* AlCl3F* on Al-terminated Al3Ta(110): r²SCAN+rVV10//rev-vdW-DF2 (remark: the same calculation in rev-vdW-DF2 missed its lab check) formation energy (reference phases: Al(s), HCl(g), HF(g), H2(g)) -7.50 eV
* adsorbed SiC on the Si-terminated (011) surface of MnP-type RhSi (axis convention b < a < c): optB88-vdW//rev-vdW-DF2 (remark: the same calculation in rev-vdW-DF2 missed its lab check; the surface itself rearranges) formation energy relative to CH4(g), SiH4(g) and H2(g) 2.38 eV
* adsorbed SiH2 on Rh(211): RPBE//rev-vdW-DF2 (remark: the same calculation in rev-vdW-DF2 missed its lab check; some starts fell apart, so it may be short-lived) ΔE_form (ref. SiH4(g) and H2(g)) -1.56 eV
* interstitial H near the interface of Al2O3 on GaN(0001), 3.7 Å into the amorphous Al2O3 from interface 1, the Ga face, (0001), of GaN against Al2O3, bonded to 1 O at charge +1, bonded to 1 Al at charge -1, Fermi level at the VBM of GaN, against H2 molecules: HISS (remark: one site in one model; its depth differs with its charge; not checked against measurements) formation energy for a defect charge of +1 -2.62 eV